At the optB88-vdW//rev-vdW-DF2 level, SiH$_3$SiHSiH$_3$ on CoSi$_2$(111) with Si termination and an Co precoverage of 5.4 per nm² (surface cell area 1.12 nm²) (remark: the same calculation in rev-vdW-DF2 missed its lab check on clean surfaces; an adsorbed state may be short-lived) shows a formation energy relative to SiH$_4$(g) and H$_2$(g) of -2.96 eV.
At the RPBE//rev-vdW-DF2 level, Mo((CH3)3CNH)((CH3)3CN)N adsorbed on Mo/N-terminated β-Mo2N(001) (remark: the same calculation in rev-vdW-DF2 missed its lab check) shows a formation energy relative to Mo(s), CH$_4$(g), NH$_3$(g) and H$_2$(g) of 7.00 eV.
At the r²SCAN+rVV10//rev-vdW-DF2 level, NH$_2$NH on Mo(321) with preadsorbed ethylbenzene (1.2 molecules/nm²) (1.67 nm² cell, PhEt: ethylbenzene) (remark: the same calculation in rev-vdW-DF2 missed its lab check on clean surfaces) shows a formation energy relative to NH$_3$(g) and H$_2$(g) of -0.24 eV.
At the optB88-vdW//rev-vdW-DF2 level, SiH$_3$SiH$_2$SiH$_2$ on Si-terminated tetragonal WSi$_2$(112) at an initial Si adatom coverage of 14.5 × 10¹⁴ cm⁻² (surface cell area 1.24 nm²) (remark: the same calculation in rev-vdW-DF2 missed its lab check on clean surfaces; an adsorbed state may be short-lived; the search may have missed a lower arrangement of the layer) shows a formation energy relative to SiH$_4$(g) and H$_2$(g) of -1.17 eV and a change in adsorbate binding energy from the clean surface (positive = weakened, negative = strengthened) of -0.07 eV.
At the HSE level, N on O's site near the interface of SiO2 on Si(001) (0.3 Å into the Si from interface 2, at a site bonded to 2 Si, Fermi level at the VBM of Si, against N2 molecules and O2 molecules) (remark: one site in one model; not checked against measurements) shows a ΔE$_f$, charge state 0 of 4.25 eV and a ΔE$_f$, charge state -1 of 4.60 eV.
According to r²SCAN+rVV10//rev-vdW-DF2, Ru(C$_2$H$_4$)F$_4$ on Al/Ru-terminated RuAl(110) (remark: the same calculation in rev-vdW-DF2 missed its lab check; some starts fell apart, so it may be short-lived; the slab's lower magnetic state isn't used) has a formation energy relative to Ru(s), CH$_4$(g), HF(g) and H$_2$(g) of 0.05 eV.
At the r²SCAN level, a near-interface Ge vacancy in SiO$_2$/Si$_{0.5}$Ge$_{0.5}$(001) (Si$_{0.5}$Ge$_{0.5}$ pseudomorphic to Si) (interface 1, 3.7 Å on the Si$_{0.5}$Ge$_{0.5}$ side, 1 Ge + 3 Si coordination at the site, E$_F$ = E$_V$ of Si$_{0.5}$Ge$_{0.5}$, vs. Ge) (remark: one site in one model; not checked against measurements) shows a ΔE$_f$, charge state 0 of 2.18 eV, a ΔE$_f$, charge state -1 of 2.47 eV and a ΔE$_f$, charge state -2 of 2.96 eV.
According to r²SCAN+rVV10//rev-vdW-DF2, adsorbed Ni(CH$_2$CHCH$_2$) on the Si-terminated (111) surface of NiSi$_2$ at a preadsorbed Si coverage of 7.8 atoms nm⁻² (surface cell area 1.15 nm²) (remark: the same calculation in rev-vdW-DF2 missed its lab check on clean surfaces; the surface itself rearranges) has a formation energy referenced to solid Ni and gas-phase CH$_4$ and H$_2$ of 1.92 eV and a change in adsorbate binding energy from the clean surface (positive = weakened, negative = strengthened) of 0.10 eV.
According to RPBE//rev-vdW-DF2, AlH(CH3) adsorbed on Al-terminated D023-ZrAl3(110) (remark: the same calculation in rev-vdW-DF2 missed its lab check) has a formation energy from bulk Al and gaseous CH$_4$ of 0.13 eV.
At the RPBE//rev-vdW-DF2 level, SiBr$_2$N(CH$_3$)$_2$ on the Si/Ti-terminated C54 TiSi$_2$(131) surface (a < b < c setting) (remark: the same calculation in rev-vdW-DF2 missed its lab check; a bond is so stretched that an adsorbate may be little more than its pieces; some starts fell apart, so it may be short-lived) shows an E$_f$ vs. CH$_4$(g), NH$_3$(g), SiH$_4$(g), HBr(g) and H$_2$(g) of -0.57 eV.
According to HSE, interstitial oxygen near the interface of an Al$_2$O$_3$ layer on As-terminated In$_{0.5}$Ga$_{0.5}$As(001) (5.2 Å into the amorphous Al2O3 from interface 2, the lower As-terminated (001) face of In0.5Ga0.5As against Al2O3, bonded to 3 Al at charge -2, Fermi level at the VBM of In0.5Ga0.5As, against O2 molecules) (remark: one site in one model; not checked against measurements) has a ΔE$_f$, charge state -2 of -2.60 eV.
At the optB88-vdW//rev-vdW-DF2 level, the H adatom on Cl-precovered, Si-terminated NbSi$_2$(10$\bar{1}$2) (3.9 Cl/nm²) (surface cell area 1.53 nm²) (remark: the same calculation in rev-vdW-DF2 missed its lab check on clean surfaces) shows a formation energy relative to H$_2$(g) of -0.24 eV and a change in adsorbate binding energy from the clean surface (positive = weakened, negative = strengthened) of 0.19 eV.
According to r²SCAN, an O vacancy near the interface of amorphous La2O3 on amorphous HfO2 (4.9 Å into the amorphous La2O3 from interface 1, at a site bonded to 4 La, Fermi level at the VBM of amorphous La2O3, against O2 molecules) (remark: one site in one model; a lower electronic state wasn't relaxed; not checked against measurements) has a ΔE$_f$, charge state 0 of 6.00 eV.
According to HISS, Sn on Si's site near the interface of SiO2 on Si0.75Ge0.25(001) strained to Si (1.1 Å into the amorphous SiO2 from interface 1, at a site bonded to 4 O, Fermi level at the VBM of Si0.75Ge0.25, against grey Sn and Si) (remark: one site in one model; a hybrid's energy for a metal is a doubtful reference; not checked against measurements) has a ΔE$_f$, charge state 0 of 4.52 eV, a ΔE$_f$, charge state -1 of 6.67 eV and a ΔE$_f$, charge state -2 of 7.67 eV.
According to RPBE//rev-vdW-DF2, CCO adsorbed on Rh(211) with a precoverage of 3.7 CHC nm⁻² (surface cell area 1.07 nm²) (remark: the same calculation in rev-vdW-DF2 missed its lab check on clean surfaces) has a reaction energy to form it from the gases CH$_4$, H$_2$O and H$_2$ of 3.67 eV and a change in adsorbate binding energy from the clean surface (positive = weakened, negative = strengthened) of 0.37 eV.
According to r²SCAN, a vacancy on the Ga site near the interface of SiO$_2$ on both polar surfaces of Al$_{0.25}$Ga$_{0.75}$N (5.8 Å into the Al0.25Ga0.75N from interface 1, the metal face, (0001), of Al0.25Ga0.75N against SiO2, at a site bonded to 4 N, Fermi level at the VBM of Al0.25Ga0.75N, against α-Ga) (remark: one site in one model; not converged with the cell's size; an unsure charge correction; not checked against measurements) has a ΔE$_f$, charge state -2 of 9.92 eV and a ΔE$_f$, charge state -3 of 11.73 eV.
According to HSE06 (relaxed in HSE06), fluorine substituting for oxygen in amorphous gallium zinc oxide with Ga:Zn = 1:2 (O site, d(O–Ga) = 1.83, 1.85 Å and d(O–Zn) = 1.99 Å in the pristine structure, E$_F$ = E$_{CBM}$, chemical potentials from ½F$_2$ and ½O$_2$) (remark: a learned potential made the glass; not checked against measurements; one site in one model; includes a lasting rearrangement of the glass) has a ΔE$_f$ (charge +1) of -0.12 eV.
At the optB88-vdW//rev-vdW-DF2 level, Ni(C$_2$H$_4$)Cl adsorbed on the (100) facet of NiAl with Al as the terminating layer (remark: the same calculation in rev-vdW-DF2 missed its lab check) shows a formation energy relative to Ni(s), CH$_4$(g), HCl(g) and H$_2$(g) of -1.59 eV.
According to r²SCAN+rVV10//rev-vdW-DF2, Hf(HF)(NH)F3 adsorbed on Hf/N-terminated HfN(100) (remark: the same calculation in rev-vdW-DF2 missed its lab check) has a formation energy relative to Hf(s), HF(g), NH$_3$(g) and H$_2$(g) of -10.63 eV.
According to r²SCAN+rVV10//rev-vdW-DF2, Mo(N(CH3)2)2 adsorbed on Mo/Si-terminated tetragonal MoSi2(110) (remark: the same calculation in rev-vdW-DF2 missed its lab check) has a formation energy relative to Mo(s), CH$_4$(g), NH$_3$(g) and H$_2$(g) of 2.94 eV.
At the HSE level, F on O's site in amorphous InGaZnO4 (mean over 3 sites with 2 In + 1 Ga around the defect's anion, Fermi level at the conduction band minimum, against ½F2 and ½O2) (remark: a learned potential made the glass; not checked against measurements; some sites trap no further electrons) shows a ΔE$_f$ (charge +1) of -0.89 eV.
At the HSE level, O-vacancy defect in an a-In-Sn-O film composition of In:Sn = 9:1 (atomic) (mean over 5 sampled sites with 3 In + 1 Sn around O, Fermi level at the conduction band bottom, relative to ½O$_2$) (remark: a learned potential made the glass; not checked against measurements; some of its traps are shallow in r2SCAN, and may ionise in a larger cell; at some sites another trap is over 1 eV lower) shows a ΔE$_f$ (charge 0) of 3.53 eV.
According to rev-vdW-DF2, CHCHCHCH adsorbed on Al-terminated Ni2Al3(10-11) (remark: this method missed its lab check) has a formation energy relative to CH$_4$(g) and H$_2$(g) of 3.82 eV.
At the r²SCAN level, V_O near the a-La$_2$O$_3$/a-SiO$_2$ interface (6.0 Å deep in a-SiO$_2$ from interface 1, bonded to 2 Si, for E$_F$ at the valence band edge of a-La$_2$O$_3$ and O$_2$ molecules as the reservoir) (remark: one site in one model; not checked against measurements) shows a ΔE$_f$, charge state +2 of 6.55 eV, a ΔE$_f$, charge state +1 of 6.44 eV, a ΔE$_f$, charge state 0 of 5.80 eV, a ΔE$_f$, charge state -1 of 11.14 eV and a ΔE$_f$, charge state -2 of 14.77 eV.
According to r²SCAN+rVV10//rev-vdW-DF2, HCO adsorbed on Ru(10$\bar{1}$5) precovered with 1.2 dmbd per nm² (1.69 nm² cell, dmbd: 2,3-dimethylbutadiene) (remark: the same calculation in rev-vdW-DF2 missed its lab check on clean surfaces) has a reaction energy to form it from the gases CH$_4$, H$_2$O and H$_2$ of 0.59 eV.
According to r²SCAN, an O vacancy near the interface of HfO2 on Ga-terminated GaAs(001) (2.3 Å into the amorphous HfO2 from interface 2, the lower cation-terminated (001) face of GaAs against HfO2, at a site bonded to 3 Hf, Fermi level at the VBM of GaAs, against O2 molecules) (remark: one site in one model; the defect moves or rebonds away from this site; a charge may be bound only by the small cell; not checked against measurements) has a ΔE$_f$, charge state +1 of 5.92 eV.
According to r²SCAN, near-interfacial O_i defect in an a-HfO$_2$/a-InGa$_3$Zn$_2$O$_8$ stack (on the amorphous HfO$_2$ side of interface 2 at 4.1 Å, 2 Hf + 1 O neighbours in the 0 state and 5 Hf in the -2 state, Fermi level at the valence-band maximum of amorphous InGa$_3$Zn$_2$O$_8$, isolated O$_2$ molecules as reservoir) (remark: one site in one model; its depth differs with its charge; not checked against measurements) has a ΔE$_f$, charge state -1 of 2.09 eV.
According to optB88-vdW//rev-vdW-DF2, CH$_3$CCCCH$_2$ adsorbed on (110)-oriented, Al/Rh-terminated RhAl after prior adsorption of 4.9 AlCl per nm² (surface cell area 1.01 nm²) (remark: the same calculation in rev-vdW-DF2 missed its lab check on clean surfaces; an adsorbed state may be short-lived) has a formation energy relative to CH$_4$(g) and H$_2$(g) of 6.78 eV and a change in adsorbate binding energy from the clean surface (positive = weakened, negative = strengthened) of 0.92 eV.
At the r²SCAN level, near-interfacial N_i defect in an a-Al$_2$O$_3$/a-InGaZn$_4$O$_7$ stack (1.7 Å into the amorphous InGaZn4O7 from interface 1, bonded to 1 Al + 2 O at charge +3, bonded to 1 O + 3 Zn at charge -1, Fermi level at the VBM of amorphous InGaZn4O7, against N2 molecules) (remark: one site in one model; not converged with the cell's size; its depth differs with its charge; not checked against measurements) shows a ΔE$_f$, charge state +3 of 0.47 eV and a ΔE$_f$, charge state +2 of 0.86 eV.
According to r²SCAN, a vacant O site near the interface of the Hf$_{0.5}$Zr$_{0.5}$O$_2$/SiO$_2$ stack on the (001) face of Si (0.1 Å into the amorphous SiO2 from interface 2, the first interface of SiO2 with Hf0.5Zr0.5O2, at a site bonded to 1 Hf + 1 Si + 1 Zr, Fermi level at the VBM of Si, against O2 molecules) (remark: one site in one model; not converged with the cell's size; not checked against measurements) has a ΔE$_f$, charge state +2 of 4.95 eV.
According to HISS, interstitial H near the interface of pseudomorphic Si on Si0.75Ge0.25(001) (4.1 Å into the Si0.75Ge0.25 from interface 1, bonded to 2 Si at charge +1, bonded to 1 Si at charge -1, Fermi level at the VBM of Si0.75Ge0.25, against H2 molecules) (remark: one site in one model; not checked against measurements) has a ΔE$_f$, charge state +1 of 0.85 eV, a ΔE$_f$, charge state 0 of 1.80 eV and a ΔE$_f$, charge state -1 of 2.40 eV.
According to r²SCAN+rVV10//rev-vdW-DF2, Ir(100) with adsorbed CN (remark: the same calculation in rev-vdW-DF2 missed its lab check) has a reaction energy to form it from the gases CH$_4$, NH$_3$ and H$_2$ of 1.71 eV.